DFT-PBEsol run on BaCuO4 in P-1, triclinic (remark: without LO-TO splitting) finished: maximum zone-center phonon frequency (no LO-TO splitting) = 1191 cm^-1